| crystal | symmetry | case | method | remark | result | experiment |
|---|---|---|---|---|---|---|
| Li2 Pd2 Sn1 | R-3m | - | r2SCAN | - | net magnetic moment 0.00 μB/atom | - |
| Ca1 Si1 Zn1 | I41md | - | r2SCAN | - | density 3.50 g/cm³; energy above competing phases 68 meV/atom; cohesive energy 3.20 eV/atom; states at Fermi level 0.37 per eV per atom | - |
| defect chalcopyrite HgAl2Se4 | I-4 | - | a calculation of effective masses (r2SCAN on HSE06's structure, without spin-orbit coupling) | - | mean hole mass 1.63 mₑ; density-of-states mass of the electrons 0.21 mₑ; electron mass in the lightest direction 0.18 mₑ; electron mass in the heaviest direction 0.32 mₑ; electrons' distance to the next band at their edge 1.69 eV; density-of-states mass of the holes 7.01 mₑ | - |
| H1 Mg1 | Fm-3m | - | PBE | - | volume 11.7 Å³/atom | - |
| Sb4O5Br2 | P21/c | - | r2SCAN | - | calculated Kane energy of the transition across the least direct gap 0.00 eV | - |
| C1 Mg1 N2 Ti2 | P-3m1 | - | r2SCAN | - | volume 9.9 Å³/atom | - |
| Os1 Ti2 | I4/mmm | - | r2SCAN | - | formation energy -0.53 eV/atom | - |
| BeTiO3 | Pmc21 | - | DD-r2SCANH | - | excess of the least direct gap over the band gap by DD-r2SCANH 0.04 eV | - |
| Li2 O3 Sn1 | C2/m | - | HSE06 | - | net magnetic moment 0.00 μB/atom | - |
| K1 Nb1 Te2 | P63/mmc | carriers: electrons | a model fitted to full electron-phonon transport (PBEsol, on bands fitted to HSE06's, with spin-orbit coupling) | - | best power factor with electrons, as a mean over directions, by a model fitted to full matrix elements 37 μW/(cm K²) | - |
| SrPt2Si2 | I4/mmm | - | PBEsol | - | volume 18.2 Å³/atom | - |
| ilmenite NaSbO3 | - | - | DD-r2SCANH with spin-orbit coupling | - | calculated band gap 6.49 eV | band gap 3.6 eV (ilmenite) |
| Ag1 Al1 O3 Zn1 | R3m | wavelength: 1064 | at 1064 nm, r2SCAN carried to HSE06's gap by Miller's rule | - | phase-matched effective d at 1064 nm in the best direction 0.00 pm/V; phase-matched d²/n³ at 1064 nm 0.00 pm²/V²; powder's d at 1064 nm 3.80 pm/V; largest d for like polarisations at 1064 nm 5.71 pm/V | - |
| Nb8 Pd1 | Fmmm | - | r2SCAN+rVV10 | - | volume 17.5 Å³/atom | - |
| Cl1 In1 S4 Sb2 | P21/m | - | r2SCAN+rVV10 | - | hole mass in the heaviest direction 14.82 mₑ; holes' distance to the next band at their edge 0.29 eV; electrons' least distance to the next band, among the states near their edge 0.54 eV; holes' least distance to the next band, among the states near their edge 0.23 eV; electron mass in the lightest direction within the layers 0.83 mₑ; ratio of the heaviest to the lightest electron mass within the layers 8.5 | - |
| Ac1 In2 La5 | P4/mmm | - | PBEsol | - | volume 31.5 Å³/atom | - |
| herzenbergite (SnS) | - | - | r2SCAN+rVV10 | - | lowest optical vibration at Γ 42 cm⁻¹; highest vibration at Γ, with the longitudinal shift 292 cm⁻¹ | - |
| Ge2 La1 Os1 Ru1 | I-4m2 | - | r2SCAN+rVV10 | - | field gradient Vzz at La -19.55 10²¹ V/m²; asymmetry η of the gradient at La 0.00; frequency of ¹³⁹La's highest NQR line 20.87 MHz | - |
| ZrSb | Cmcm | - | r2SCAN+rVV10 | - | spin polarisation of the current, negative for the minority spin 3 %; root-mean-square Fermi velocity 2.48 10⁵ m/s; lowest plasma frequency of any direction 1.96 eV; resistivity times mean free path 29.7 10⁻¹⁶ Ω m²; resistivity times mean free path, along the best axis 26.3 10⁻¹⁶ Ω m²; resistivity times mean free path, along the worst axis 34.1 10⁻¹⁶ Ω m² | - |
| Dy2 S6 Sc3 | C2/m | - | r2SCAN | 4f moments left out | net magnetic moment 0.00 μB/atom | - |
| LiCa3SnSb | Pmc21 | gap: G0W0, wavelength: 1064, thickness: 500 | r2SCAN with independent particles and G0W0's gap | - | spread of the onset of absorption between polarisations 0.55 eV; absorption coefficient at 1064 nm 2.69 per μm; limiting solar efficiency of a film 500 nm thick 28.5 %; electronic permittivity by independent particles 11.01 | - |
| Cu1 Nb1 Te4 Tl2 | C2 | - | HSE06 | - | calculated band gap 0.96 eV | - |
| YCrS3 | Pnma | - | r2SCAN | - | largest atomic moment 2.68 μB; magnetisation 0.00 T; lead of parallel spins over the best other order -9 meV per magnetic atom | - |
| arsenopyrite FeAsS | - | - | r2SCAN | - | net magnetic moment 0.00 μB/atom | - |
| H1 S2 Y2 | P4/nmm | - | r2SCAN+rVV10 | - | calculated band gap 0.00 eV | - |
| LuTc3B2 | P6/mmm | - | a learned potential, which relaxed it where DFT didn't | - | volume, as a learned potential alone relaxes it 13.35 Å³ per atom; formation energy, as a learned potential alone relaxes it -0.263 eV per atom; energy above rivals, as a learned potential alone relaxes it 178 meV per atom | - |
| N1 Pd2 Sr2 | Pmmm | - | r2SCAN | - | volume 21.6 Å³/atom | - |
| Cu1 Ga3 Y1 | I4mm | - | r2SCAN | - | phonon-limited resistivity at 300 K along the best direction in r2SCAN 14.18 μΩ cm; ratio of the highest to the lowest resistivity by direction in r2SCAN 2.92; phonon-limited resistivity at 77 K by Ziman's formula in r2SCAN 3.19 μΩ cm; rise of the phonon-limited resistivity with temperature at 300 K in r2SCAN 0.355 % per K; Drude lifetime of the electrons at 300 K in r2SCAN 12.5 fs; plasma energy in r2SCAN 4.64 eV | - |
| Ag1 Ca1 F3 | R3c | - | r2SCAN+rVV10 | - | density 4.49 g/cm³; energy above competing phases 87 meV/atom; cohesive energy 4.56 eV/atom | - |
| MgHg2F4 | I4mm | - | r2SCAN, static, by perturbation theory | - | powder-averaged static d 4.60 pm/V; largest static d for like polarisations 4.96 pm/V | - |
| Mg1 Na1 Sb1 | P4/nmm | - | r2SCAN+rVV10 with independent particles and HSE06's gap | - | electronic permittivity by independent particles 8.30; spread of the onset of absorption between polarisations 0.34 eV; limiting solar efficiency of a film 500 nm thick 17.5 %; absorption coefficient at 589 nm 1.25 per μm | - |
| Bi3 Ca4 Sb1 | Pm-3m | - | r2SCAN, from the optical spectrum | - | plasma energy of the free electrons 3.64 eV | - |